Calculated properties

compound; symmetry; system; method; remark; result
monoclinic hafnium oxide; -; S(O)–Cu(i) pair; HSE06 hybrid DFT; "the host may rearrange around S_O–Cu_i(+8); S_O–Cu_i(+8) may not be converged; a level of S_O–Cu_i may be missing; shallow levels aren't counted"; highest stable charge 8 e
AgInxAl1−xTe2 (x = 0.9); #122; chemically disordered alloy; r2SCAN+rVV10; -; formation energy -0.33 eV/atom
CaF2; Fm-3m; Na on Ca's site next to interstitial H; HSE06 hybrid DFT; -; "binding energy (positive if they attract) (Na_Ca(0) + H_i(+1) → Na_Ca–H_i(+1)) 0.63 eV; binding energy (positive if they attract) (Na_Ca(-1) + H_i(+1) → Na_Ca–H_i(0)) 1.07 eV; binding energy (positive if they attract) (Na_Ca(-1) + H_i(-1) → Na_Ca–H_i(-2)) -0.34 eV"
AsBBa3O3; #194; O(As); r2SCAN with HSE06 band edges; -; emission width at 300 K (hole capture at charge 0) 0.48 eV
M'-gadolinium tantalate; -; (010) surface, terminated by 2 O over Gd, from the bulk band edges; HSE06 hybrid DFT; -; ionization potential 8.51 eV
topaz-type Al2F2GeO4; -; N(O), multiplicity 4, Wyckoff letter c, fractional position 0.25, 0.25, 0.96; HSE06 hybrid DFT; further charges may be stable; "transition level above valence band (0/-1) 3.29 eV; transition level below conduction band (0/-1) 3.18 eV"
CuAu-I ordered InGaAs2; P-4m2; S on As's site next to Sn on In's site, an ordered alloy; HSE06 hybrid DFT; -; "binding energy (positive if they attract) (Fermi level at the valence band's top) -0.57 eV; binding energy (positive if they attract) (Fermi level at mid-gap) -0.57 eV; binding energy (positive if they attract) (Fermi level at the conduction band's bottom) -0.57 eV; binding energy (positive if they attract) (between neutral defects) -0.57 eV"
GeNb2O6; Cc; Ga on Ge's site; r2SCAN with HSE06 band edges; -; emission width at 300 K (hole capture at charge -1) 0.62 eV
Ag2S4SiSr; #23; Li(Sr); HSE06 hybrid DFT; -; "transition level above valence band (0/-1) 0.04 eV; transition level below conduction band (0/-1) 1.67 eV"
Y0.25Bi0.75VO4; I41/amd; random alloy; HSE06 hybrid DFT; -; "gaps to the conduction edge at other points (Γ) 4.20 eV; gaps to the conduction edge at other points (near k = (0, 0, 0.19)) 4.28 eV"
HfPd4Sb4Ti2; #121; (110) surface, terminated by Pd over Ti2Sb2, from the bulk band edges; r2SCAN meta-GGA; -; ionization potential 4.58 eV
α-molybdenum trioxide; #62; O(i), atomic chemical potentials pinned by the products of host decomposition; r2SCAN+rVV10 with HSE06 band edges; -; "formation energy with Fermi level at valence band top (charge +2) 0.34 eV; formation energy with Fermi level at valence band top (charge +1) 0.42 eV; formation energy with Fermi level at valence band top (charge 0) 2.16 eV; formation energy with Fermi level at valence band top (charge -1) 5.63 eV; formation energy with Fermi level at valence band top (charge -2) 7.78 eV"